{"compound": "ZrNb3Al2C2", "space_group": "P3m1", "method": "DFT-PBEsol", "mean density of states in a window of roughly ±0.4 eV centred on E_F [states/eV per atom]": 0.365}
{"compound": "Ti3Nb3Ge4", "space_group": "Amm2", "method": "DFT-PBEsol", "mean density of states in a window of roughly ±0.4 eV centred on E_F [states/eV per atom]": 0.449}
{"compound": "ZrTa2Pt2Se10", "space_group": "P3m1", "system": "neutral copper at an interstitial site (Cu_i), 45-atom cell", "method": "rVV10", "mean density of states in a window of roughly ±0.4 eV centred on E_F [states/eV per atom]": 0.303}
{"compound": "Ba4ScNb3O12", "space_group": "Im-3m", "method": "DFT-PBEsol", "mean density of states in a window of roughly ±0.4 eV centred on E_F [states/eV per atom]": 0.237}
{"compound": "Y2Pt3CuGe4", "space_group": "P-4m2", "system": "neutral yttrium-site vacancy (V_Y), 30-atom cell", "method": "DFT-PBEsol", "mean density of states in a window of roughly ±0.4 eV centred on E_F [states/eV per atom]": 0.466}
{"compound": "Cu7BiO12", "space_group": "Im-3", "system": "neutral oxygen-site vacancy (V_O), 40-atom cell", "method": "BEEF-vdW", "mean density of states in a window of roughly ±0.4 eV centred on E_F [states/eV per atom]": 0.506}
{"compound": "NiRu7", "space_group": "P-6m2", "method": "DFT (r2SCAN)", "mean density of states in a window of roughly ±0.4 eV centred on E_F [states/eV per atom]": 1.026, "ΔE_mix vs. P63/mmc Ru and P63/mmc Ni [meV atom⁻¹]": 66.97}
{"compound": "Hf2InN", "space_group": "R-3m", "system": "boron dopant on a nitrogen site (B_N), 1 in 7", "method": "SCAN+rVV10", "mean density of states in a window of roughly ±0.4 eV centred on E_F [states/eV per atom]": 0.349}
{"compound": "In3Ga3AsSb5", "space_group": "Cm", "system": "neutral native gallium interstitial (Ga_i), 36-atom cell", "method": "DFT-PBEsol", "mean density of states in a window of roughly ±0.4 eV centred on E_F [states/eV per atom]": 0.148}
{"compound": "Zr2Sn", "space_group": "P4/nmm", "system": "Sb substituting for Sn, 1 in 8", "method": "hybrid DFT (HSE06)", "mean density of states in a window of roughly ±0.4 eV centred on E_F [states/eV per atom]": 0.621}
{"compound": "Sn2Si4CGe5", "space_group": "R3", "method": "hybrid DFT (HSE06)", "mean density of states in a window of roughly ±0.4 eV centred on E_F [states/eV per atom]": 0.043, "Hill shear modulus [GPa]": 57.47, "VRH Young's modulus [GPa]": 139.4, "single-crystal elastic constant C11 [GPa]": 160.3, "single-crystal elastic constant C12 [GPa]": 40.98, "single-crystal elastic constant C13 [GPa]": 31.90}
{"compound": "Zr4InN", "space_group": "P2/m", "system": "neutral zirconium-site vacancy (V_Zr) (site 3 of 5), 24-atom cell", "method": "hybrid DFT (HSE06)", "remark": "doubtful: the average over energy may be far from the value at the Fermi level itself, and can even change the other way", "mean density of states in a window of roughly ±0.4 eV centred on E_F [states/eV per atom]": 0.522}